Computed values

With DFT (r2SCAN), we obtain for ruthenium monosilicide (RuSi) [Pm-3m] (fully relaxed (001)[100] shear deformation) (remark: past the first instability in r2SCAN) a length of the most stretched Ru–Si bond at 14% shear strain of 2.660 Å, a length of the most stretched Ru–Si bond at 17.5% shear strain of 2.700 Å, a length of the most stretched Ru–Si bond at 21% shear strain of 2.741 Å, a length of the most stretched Ru–Si bond at 24.5% shear strain of 2.785 Å, a length of the most stretched Ru–Si bond at 28% shear strain of 2.829 Å and a length of the most stretched Ru–Si bond at 31.5% shear strain of 2.875 Å.